DFT results

- ilmenite magnesium metastannate: an optimally tuned hybrid (PBE-based) tuned fraction of short-range exact exchange 27.4 %, position variance ⟨r²⟩ − ⟨r⟩² of the tuning Wannier function 0.90 Å²
- Hg₃In₂Se₃S₃ (R3): G0W0 from r²SCAN (with r²SCAN's spin-orbit coupling added) calculated spin-orbit-corrected G0W0 minimum direct gap 1.16 eV, calculated G₀W₀+SOC gap difference Eg(direct) − Eg(fundamental) 0.00 eV
- beta-YPS: r²SCAN mass per unit volume 4.00 g/cm^3, energy relative to the most stable decomposition products -23 meV atom⁻¹, cohesive energy (E_coh) 6.89 eV/atom; vs measured: density 4.05 g/cm³ (keiviite, monoclinic, thortveitite group)
- Hf₇WO₁₆ (P1): r²SCAN maximum local magnetic moment 0.92 Bohr magnetons, saturation magnetic polarisation Js 0.00 T, energy of the lowest non-ferromagnetic order relative to the ferromagnetic state -1 meV per magnetic atom
- ZrCO₄ (I4₁/amd), without spin polarization: r²SCAN formation energy from the elements -2.44 eV/atom
- ZrGeO4 (P-421m), (302) surface: r²SCAN surface energy per unit area 0.90 J/m²
- Ti2Nb3Mo4 (P-3m1), (11-22) surface: r²SCAN surface energy per unit area 2.76 J/m²
- Heusler Ni₂VAl: GGA-PBEsol net spin moment 0.00 Bohr magnetons per atom
- In8Se (I4/mmm), (301) surface: r²SCAN WF 4.22 eV
- ZrAuIn (F4̄3m): r²SCAN+rVV10 net spin moment 0.00 Bohr magnetons per atom
- Cd₂SnSiP₄ (I4̄), point defect Cu_Cd: r²SCAN, against HSE06's band edges energy of the defect's acceptor level (E_VBM = 0) 0.44 eV, deepest defect level measured from the nearest band edge 0.44 eV
- LaTiN₂(001) slab (P4/nmm): r²SCAN r2SCAN E_ads(H₂O, molecular) -0.93 eV